DFT results

When a phosphorus atom occupying a selenium lattice site (next to 1 Mn and 2 Pt) in a sheet of Pt₂MnSe₆ (substitution level 1/18) is calculated with GGA-PBEsol, the substitutional energy is 0.9 eV.
We ran HSE on Al substituting for Ge (site 9 of 12) in SnGe12Si3 (Pm) (1 in 24) (remark: doubtful: the cell isn't fully relaxed) and found that its substitutional energy is 0.5 eV.
We ran rev-vdW-DF2 on an arsenic atom occupying a nitrogen lattice site (next to 3 Nb and 3 V) in V₂Nb₃N₅ (P6̄m2, no. 187) (substitution level 1/20) (remark: doubtful: it includes the strain energy of another functional's geometry) and found that its substitutional energy is 5.0 eV.
When an indium atom occupying a gold lattice site in AuZr (P4/nmm, no. 129) (substitution level 1/16) is calculated with SOGGA (remark: doubtful: it includes the strain energy of another functional's geometry), the substitutional energy is 0.8 eV.
We ran mBEEF on a tin atom occupying a silicon lattice site (site 1 of 2) in PtMoHf₂Si₂ (Pmc2₁, no. 26) (substitution level 1/8) (remark: doubtful: it includes the strain energy of another functional's geometry) and found that its substitutional energy is 1.2 eV.
We ran GAM on a tellurium atom occupying a titanium lattice site in tetragonal TiSrO₃ (substitution level 1/8) and found that its substitutional energy is 6.8 eV.
We ran HSE on a mercury atom occupying a zinc lattice site in Al₂Zn₂MgCa (P3̄m1, no. 164) (substitution level 1/12) and found that its substitutional energy is -0.3 eV.
When a carbon atom occupying a hydrogen lattice site in a sheet of LuHCl (substitution level 1/8) is calculated with SevenNet-0 (machine-learned potential), the substitutional energy is 0.3 eV.
We ran PET-OMAD-S (machine-learned potential) on a zinc atom occupying an indium lattice site in SnInTi₄C₂ (P6̄m2, no. 187) (substitution level 1/4) and found that its substitutional energy is 0.5 eV.
We ran SevenNet-l3i5 (machine-learned potential) on P substituting for O (3-fold site) in Pb3O4 (Pbam) (1 in 16) and found that its substitutional energy is 3.1 eV.
We ran MACE-MPA-0 (machine-learned potential) on Al substituting for Sn in PbSnS3 (Pnma) (1 in 8) (remark: doubtful: it includes the strain energy of another functional's geometry) and found that its substitutional energy is -1.1 eV.
We ran r2SCAN+D3(BJ)-ATM on a tantalum atom occupying a calcium lattice site (11-fold site) in CuCa₂Ge₂ (C2/m, no. 12) (substitution level 1/12) and found that its substitutional energy is 2.4 eV.
When an iridium atom occupying a vanadium lattice site in zircon-type VLuO₄ (substitution level 1/6) is calculated with r²SCAN, the substitutional energy is 9.1 eV.
We ran SevenNet-l3i5 (machine-learned potential) on a tin atom occupying a tantalum lattice site in a sheet of Ta₂PtSe₆ (substitution level 1/6) and found that its substitutional energy is 1.9 eV.
When Bi substituting for Hg in HgZn3O4 (Pmn21) (1 in 4) is calculated with MS0 (remark: doubtful: it includes the strain energy of another functional's geometry), the substitutional energy is -1.0 eV.
We ran MACE-MPA-0 (machine-learned potential) on a barium atom occupying a lanthanum lattice site in RhLaMgGe₂ (I4̄m2, no. 119) (substitution level 1/5) and found that its substitutional energy is 1.5 eV.